α-cristobalite SiO2(101) surface with a single-silanol density of 4.9 nm⁻², reaction O-Mo(NtBu)2(NMe2)* + H2S → O-Mo(NtBu)2(SH)* + HNMe2 (co-reactant's ligand exchange; following O-H* + Mo(NtBu)2(NMe2)2 → O-Mo(NtBu)2(NMe2)* + HNMe2; the grafted Mo is bonded to one O of the surface), in-plane supercell area 1.63 nm² | transition-state theory on HSE06-D3(BJ)//r²SCAN+rVV10 (remark: r2SCAN+rVV10 missed its lab check on barriers; the products lie above the transition state) | log₁₀ of the rate of crossing the barrier from the gas, per free site, in s⁻¹, at p = 1 Torr and T = 100 °C 4.0 | log₁₀ of the rate of crossing the barrier from the gas, per free site, in s⁻¹, at p = 1 Torr and T = 200 °C 3.5 | log₁₀ of the rate of crossing the barrier from the gas, per free site, in s⁻¹, at p = 1 Torr and T = 300 °C 3.2 | log₁₀ of the rate of crossing the barrier from the gas, per free site, in s⁻¹, at p = 1 Torr and T = 400 °C 3.1 | decadic logarithm of the kinetic constant in 1/s for an intermediate crossing the barrier at 100 °C 5.7 | decadic logarithm of the kinetic constant in 1/s for an intermediate crossing the barrier at 200 °C 7.0
Si0.5Ge0.5(100)-(2×1), with one H on each dimer atom, etch step H2O2(g) → H2O (near the surface, with no covalent bond to it) + O (on its neighbour Ge and the site's own Si), with the surface's Ge-Si parted (the first reaction of H2O2 near the Si-Ge dimer bond of (*Ge)2(*GeH)SiH), initial first coordination shell of one Si: H at 1.49 Å and Ge at 2.38, 2.39, 2.44 Å, in-plane cell area 1.22 nm² | transition-state theory on RPBE//r²SCAN+rVV10 (remark: r2SCAN+rVV10 missed its lab check on barriers; another bond may react more easily; one random arrangement of the alloy) | log10 of the rate per vacant site in s⁻¹ for barrier crossing from the gas phase, 1 Torr and 25 °C -13.6 | log10 of the rate per vacant site in s⁻¹ for barrier crossing from the gas phase, 1 Torr and 250 °C -6.6 | log10 of the rate per vacant site in s⁻¹ for barrier crossing from the gas phase, 1 Torr and 600 °C -2.8
F-terminated rutile TiO2(110) with terminal and bridging fluorine densities of 5.2 and 5.2 nm⁻², respectively, etch step *TiF2 + HF(g) → *TiF2-F + H (on 1 O) (HF splitting its H-F bond), initial bond lengths of one Ti at the site: Ti–O 1.86, 1.90, 1.90, 2.02 Å and Ti–F 1.97, 1.97 Å, 1.15 nm² cell | transition-state theory on rev-vdW-DF2//r²SCAN+rVV10 (remark: not checked against measurements; sensitive to the slab's thickness; the surface is metastable, as it has a lower form) | log10 of the rate per vacant site in s⁻¹ for barrier crossing from the gas phase, 1 Torr and 25 °C -14.3 | log10 of the rate per vacant site in s⁻¹ for barrier crossing from the gas phase, 1 Torr and 250 °C -7.3 | log10 of the rate per vacant site in s⁻¹ for barrier crossing from the gas phase, 1 Torr and 600 °C -3.6 | log10(k/s⁻¹) from the adsorbed state at 25 °C -7.6 | log10(k/s⁻¹) from the adsorbed state at 250 °C 0.5
β-Si3N4(0001) with 6.0 NH2 and 6.0 NH per nm², etch step (*N)2SiF2 + MeOH(g) → (*N)SiF2(OCH3) + *NH (MeOH breaking the Si-N back bond; once the site has reacted with 1 HF; the site also has a dative bond to *NH2), 1.50 nm² cell | transition-state theory on RPBE//r²SCAN+rVV10 (remark: r2SCAN+rVV10 missed its lab check on barriers) | base-10 logarithm of the reaction rate in s⁻¹ per unoccupied site, starting from the gaseous reactant at 1 Torr and 25 °C -37.5 | base-10 logarithm of the reaction rate in s⁻¹ per unoccupied site, starting from the gaseous reactant at 1 Torr and 250 °C -21.3 | base-10 logarithm of the reaction rate in s⁻¹ per unoccupied site, starting from the gaseous reactant at 1 Torr and 600 °C -12.5 | log10(k/s⁻¹) for barrier crossing from the adsorbed state at 25 °C -29.5 | log10(k/s⁻¹) for barrier crossing from the adsorbed state at 250 °C -12.4
silicon (100)-(2×1) with a single fluorine on each dimer atom, etch step (*Ge)(*Si)SiF2 + HF(g) → (*Si)SiF3 + *GeH (HF breaking the Si-Ge back bond; once the site has reacted with 1 F2; Ge in place of one of the site's Si neighbours), 1.18 nm² slab cell | transition-state theory on RPBE//r²SCAN+rVV10 (remark: r2SCAN+rVV10 missed its lab check on barriers) | log10 of the rate per vacant site in s⁻¹ for barrier crossing from the gas phase, 1 Torr and 25 °C -19.8 | log10 of the rate per vacant site in s⁻¹ for barrier crossing from the gas phase, 1 Torr and 250 °C -10.2 | log10 of the rate per vacant site in s⁻¹ for barrier crossing from the gas phase, 1 Torr and 600 °C -4.9
germanium (100) surface in the 2×1 reconstruction with one hydrogen atom at each end of every dimer, etch step (*Ge)GeF3 + HCl(g) → *GeH + GeClF3(g) (HCl breaking the last Ge-Ge back bond; once the site has reacted with 2 HF), A_cell = 1.28 nm² | transition-state theory on HSE06-D3(BJ)//r²SCAN+rVV10 (remark: r2SCAN+rVV10 missed its lab check on barriers; other bonds change too) | base-10 logarithm of the reaction rate in s⁻¹ per unoccupied site, starting from the gaseous reactant at 1 Torr and 25 °C -23.0 | base-10 logarithm of the reaction rate in s⁻¹ per unoccupied site, starting from the gaseous reactant at 1 Torr and 250 °C -12.0 | base-10 logarithm of the reaction rate in s⁻¹ per unoccupied site, starting from the gaseous reactant at 1 Torr and 600 °C -6.0 | log10(k/s⁻¹) for barrier crossing from the adsorbed state at 25 °C -18.2 | log10(k/s⁻¹) for barrier crossing from the adsorbed state at 250 °C -5.3 | log10(k/s⁻¹) for barrier crossing from the adsorbed state at 600 °C 1.5
otherwise hydrogen-covered GaN(0001) surface, reaction NH3(g) + C2H5* → NH2* + C2H6(g) (exchange with a surface group; the molecule's H atom bonds to the surface group's C atom, and the rest of the molecule stays on the surface) at a surface Ga atom, H-covered to 0.75 monolayer, next to an H-covered Ga, 1.05 nm² periodic surface cell | transition-state theory on r²SCAN+rVV10 (remark: not checked against measurements) | log₁₀ of the rate of crossing the barrier from the gas, per free site, in s⁻¹, at p = 1 Torr and T = 700 °C 2.5 | log₁₀ of the rate of crossing the barrier from the gas, per free site, in s⁻¹, at p = 1 Torr and T = 900 °C 2.5 | log₁₀ of the rate of crossing the barrier from the gas, per free site, in s⁻¹, at p = 1 Torr and T = 1100 °C 2.5 | log10(k/s⁻¹) from the adsorbed state at 700 °C 3.6 | log10(k/s⁻¹) from the adsorbed state at 900 °C 5.1 | log10(k/s⁻¹) from the adsorbed state at 1100 °C 6.2
bare wurtzite ZnO(10-10), etch step CF4(g) → CF3 (on 1 O) + F (on 2 Zn) (CF4 breaking its C-F bond), 1.34 nm² cell | transition-state theory on RPBE//r²SCAN+rVV10 (remark: not checked against measurements) | base-10 logarithm of the reaction rate in s⁻¹ per unoccupied site, starting from the gaseous reactant at 1 Torr and 25 °C -40.1 | base-10 logarithm of the reaction rate in s⁻¹ per unoccupied site, starting from the gaseous reactant at 1 Torr and 250 °C -21.9 | base-10 logarithm of the reaction rate in s⁻¹ per unoccupied site, starting from the gaseous reactant at 1 Torr and 600 °C -12.0
OH/4H-SiC(0001) (1 OH per surface Si site), etch step (*C)3Si(OH) + HCl(g) → (*C)3SiCl + H2O(g) (HCl replacing OH), A_cell = 0.98 nm² | transition-state theory on rev-vdW-DF2//r²SCAN+rVV10 (remark: r2SCAN+rVV10 missed its lab check on barriers; on the hexagonally stacked one of this polytype's two terraces; the saddle may be that of another motion) | base-10 logarithm of the reaction rate in s⁻¹ per unoccupied site, starting from the gaseous reactant at 1 Torr and 25 °C -36.0 | base-10 logarithm of the reaction rate in s⁻¹ per unoccupied site, starting from the gaseous reactant at 1 Torr and 250 °C -19.4 | base-10 logarithm of the reaction rate in s⁻¹ per unoccupied site, starting from the gaseous reactant at 1 Torr and 600 °C -10.4 | log10(k/s⁻¹) for barrier crossing from the adsorbed state at 25 °C -30.7 | log10(k/s⁻¹) for barrier crossing from the adsorbed state at 250 °C -12.2 | log10(k/s⁻¹) for barrier crossing from the adsorbed state at 600 °C -2.3
clean Si(001)-(2×1) with one As atom in the nearest equivalent top-layer site not bonded to the reaction site, reaction PH3(g) → PH2* + H* (dissociative adsorption) at the two atoms of one dimer (bare Si and bare Si), in-plane supercell area 2.36 nm² | transition-state theory on RPBE//r²SCAN+rVV10 (remark: r2SCAN+rVV10 missed its lab check on barriers) | log₁₀ of the rate of crossing the barrier from the gas, per free site, in s⁻¹, at p = 1 Torr and T = 600 °C 2.2 | log₁₀ of the rate of crossing the barrier from the gas, per free site, in s⁻¹, at p = 1 Torr and T = 800 °C 2.3 | log₁₀ of the rate of crossing the barrier from the gas, per free site, in s⁻¹, at p = 1 Torr and T = 1000 °C 2.4
α-AlF3(01-12) + 1 AlF3, ligand transfer F* + SiBr4 → Br* + SiFBr3, which hands Br to the added Al atom (originally bonded to 5 F), 1.92 nm² slab cell | transition-state theory on ωB97M-V//r²SCAN+rVV10 (remark: r2SCAN+rVV10 missed its lab check on barriers; a higher saddle may lie on the way; a lower path may exist; the barrier may be largely the molecule's release from another site) | log10 of the rate per vacant site in s⁻¹ for barrier crossing from the gas phase, 1 Torr and 150 °C -8.0 | log10 of the rate per vacant site in s⁻¹ for barrier crossing from the gas phase, 1 Torr and 250 °C -6.3 | log10 of the rate per vacant site in s⁻¹ for barrier crossing from the gas phase, 1 Torr and 350 °C -5.1 | log10(k/s⁻¹) from the adsorbed state at 150 °C -3.8 | log10(k/s⁻¹) from the adsorbed state at 250 °C -0.6 | log10(k/s⁻¹) from the adsorbed state at 350 °C 1.5